When SrF2 (strontium difluoride) (Fm-3m) (fluorite structure, uniaxial tension along [110], all other stress components relaxed) is calculated with RPBE (remark: past the first instability in r2SCAN), the true stress at 15% tensile strain is 6.34 GPa, the true stress at 17.5% tensile strain is 6.71 GPa, the true stress at 20% tensile strain is 6.94 GPa, the true stress at 22.5% tensile strain is 7.03 GPa, the true stress at 25% tensile strain is 7.00 GPa and the true stress at 27.5% tensile strain is 6.92 GPa. When the aqueous conversion of [Pb(C6H4O7)(H2O)]²⁻ (distorted seesaw, singlet, ligand bound by 1 alcohol O and 2 carboxyl O) to [Pb(C6H5O7)(OH)(H2O)]²⁻ (square pyramidal, singlet, ligand bound by 1 alcohol OH and 2 carboxyl O, protonated at coordinated alcohol O) (balanced by liquid water; ligand, in any protonation state: citrate) is calculated with ωB97M-V/SMD//B3LYP-D4 with no outer waters (remark: not checked against measurements), the standard Gibbs energy change at 25 °C is 22.4 kJ mol⁻¹. We ran RPBE on Ti diffusion within the Σ5 symmetric tilt grain boundary with (310) boundary plane and [001] tilt axis in fcc Al (remark: the same calculation in r2SCAN missed its lab check) and found that its relative stability of substitutional Ti (energy above the lowest-energy Ti state there) is 0.00 eV, its energy of substitutional Ti paired with an Al-site vacancy, relative to the lowest-energy Ti state there is 0.61 eV and its ΔE of the Ti interstitial or interstitialcy vs. the most stable Ti configuration there is 0.34 eV. We ran rev-vdW-DF2 on the reaction IrCl(CO)3* → Ir(CO)3* + Cl* on Ir(111) precovered with 15.5 Zn per nm² (1.03 nm² cell) (remark: this method missed its lab check on clean surfaces' barriers; it may split as it lands; DFT didn't follow the whole path) and found that its barrier height from the adsorbed reactant to the transition state is 0.18 eV.